First-principles data

compound & space group & functional & volume [Å³ per atom] \\
\hline
C15H13N3O5 & P-1 & r2SCAN+rVV10 & 9.1 \\
Ag1 Co1 Pd2 & R3m, rhombohedral & r²SCAN & 14.7 \\
Ir1 Mn1 Ni2 & I$\bar{4}$m2, tetragonal & r²SCAN & 12.1 \\
Ni1 Si1 Zn1 & P4/nmm, tetragonal & r²SCAN & 13.2 \\
Br2 Mn2 O3 Te1 & P2$_1$/m, monoclinic & r2SCAN+U+rVV10 & 18.7 \\
Au4 In3 Sn1 Sr2 & P$\bar{4}$m2, tetragonal & r²SCAN & 25.1 \\
Fe1 Nb4 Te4 & Pbam, orthorhombic & r2SCAN+rVV10 & 26.0 \\
C2 Co1 Y1 & Cmcm, orthorhombic & r²SCAN & 11.5 \\